Simulation summary

* LaSi2NbO8 (space group I-4): LDA theoretical Eg 2.4 eV
* ordered Ta0.5Nb0.5C (space group R3m): SevenNet-0 (machine-learned potential) heat of formation -0.5 eV/atom
* W2MoPt (space group P4/mmm): PBEsol heat of formation -0.1 eV/atom
* Li3N (space group Pm-3m), [001] axis strained by +2%, remaining dimensions unchanged: r²SCAN energy difference ΔE with respect to the unstrained lattice 1.272 meV/atom, applied uniaxial stress (σ > 0 for tension) 2.254 GPa
* Na2SnO3 (space group C2/c): r²SCAN (remark: without LO-TO splitting) highest-frequency Γ mode without LO–TO splitting 692 cm⁻¹
* V4C3 (space group C2/m): PBEsol wavenumber of the lowest-lying optical phonon at the Brillouin zone centre (negative if imaginary) 229.3 cm⁻¹, λe-ph 0.338, mean free path le of conduction electrons at room temperature 5.581 nm
* IrPt2 (space group P-3m1): BEEF-vdW wavenumber of the lowest-lying optical phonon at the Brillouin zone centre (negative if imaginary) 75.89 cm⁻¹
* Mg3Zn2Sn (space group P4/mmm): HISS theoretical Eg 0.0 eV
* CrPt2 (space group Immm): r²SCAN (remark: not the ground state; doubtful) DOS near EF (about ±0.2 eV) 0.851 states/eV per atom, average vF 3.701 10⁵ m/s
* Ti3Ag (space group Pm-3n): r²SCAN DOS near EF (about ±0.4 eV) 1.166 states/eV per atom, largest normal-mode wavenumber at the simulation cell's Brillouin-zone center 301.2 cm⁻¹
* Ag2CuSn (space group Imm2): rSCAN (remark: doubtful: it includes the strain energy of another functional's geometry) heat of formation 0.1 eV/atom
* WP (space group I41md): BEEF-vdW (remark: without LO-TO splitting) highest-frequency Γ mode without LO–TO splitting 440 cm⁻¹
* K2MgPbTe4 (space group I-42m): r²SCAN (remark: without LO-TO splitting) highest-frequency Γ mode without LO–TO splitting 241 cm⁻¹
* TaNbAsN (space group Pmm2): PET-OMAD-S (machine-learned potential) (remark: without LO-TO splitting) highest-frequency Γ mode without LO–TO splitting 516 cm⁻¹
* CaSiPAs (space group I212121): TASK hole effective mass (harmonic mean over directions) 0.414 m_e
* NbAl2 (space group P6/mmm): vdW-DF3-opt2 DOS near EF (about ±0.2 eV) 0.605 states/eV per atom, average vF 4.133 10⁵ m/s
* SrCa2NSb (space group P4/mmm): PET-MAD-S 1.6+D3(BJ) (machine-learned potential) shear modulus (VRH average) 48.20 GPa, Young's modulus (Voigt–Reuss–Hill average) 113.9 GPa, C11 132.0 GPa, C12 32.02 GPa, C13 20.60 GPa, C33 126.5 GPa
* Ru2CuAl (space group P4mm): r2SCAN+rVV10 theoretical Eg 0.0 eV
* Au (space group Fm-3m), +2% uniaxial strain along [110]: vdW-DF3-opt2 DOS near EF (about ±0.2 eV) 0.285 states/eV per atom, average vF 13.47 10⁵ m/s, applied uniaxial stress (σ > 0 for tension) 1.403 GPa
* ordered In0.5Ga2.5N2As (space group P1): PBEsol (remark: without LO-TO splitting) highest-frequency Γ mode without LO–TO splitting 592 cm⁻¹
* ordered VSe0.25S1.75 (space group R3m): r2SCAN+D3(BJ) magnetization M 0.3 μB/atom
* GaAl6P6As (space group R3m): HSE06 heat of formation -0.7 eV/atom
* W5Ru3 (space group P4/mmm): r2SCAN+SOC (remark: doubtful: it includes the strain energy of another functional's geometry) heat of formation 0.3 eV/atom
* Ca2AuZn2 (space group Immm): PBEsol longitudinal wave speed cL in a polycrystal 3.725 km s⁻¹, isotropic aggregate VS 1.974 km s⁻¹, Debye temperature from elastic constants 235.2 K
* antifluorite K2Se (space group Fm-3m): PET-OMAD-S (machine-learned potential) shear modulus (VRH average) 7.73 GPa, Young's modulus (Voigt–Reuss–Hill average) 19.98 GPa, C11 27.57 GPa, C12 10.27 GPa, C44 7.17 GPa, largest normal-mode wavenumber at the simulation cell's Brillouin-zone center 143.3 cm⁻¹
* ordered Mg2.5Cd0.5Pt2Au (space group I4/mmm): PET-OMat-S (machine-learned potential) bulk modulus K 110 GPa
* CaAuAs (space group Amm2): AM05 cell volume per atom 22 Å3/atom
* ZrRuAg2 (space group I4/mmm): MS2 heat of formation -0.1 eV/atom
* Y2Pt2In (space group Immm): optB86b-vdW theoretical Eg 0.0 eV
* BaSnO3 (space group Cmcm): PBEsol (remark: without LO-TO splitting) highest-frequency Γ mode without LO–TO splitting 776 cm⁻¹ [expt.: BaSnO3 (cubic perovskite, Pm-3m): highest zone-centre phonon = 723 cm⁻¹ (single crystal, LO3 mode, flux-grown, far-IR spectroscopy)]
* MoGeAs (space group P4/nmm): LDA DOS near EF (about ±0.2 eV) 0.788 states/eV per atom
* 2H-WS2 (space group P63/mmc), +3.38% shear strain between [11-20] and [0001]: MACE-MPA-0+D3(BJ) (machine-learned potential) energy difference ΔE with respect to the unstrained lattice 1.031 meV/atom, τ_shear 0.565 GPa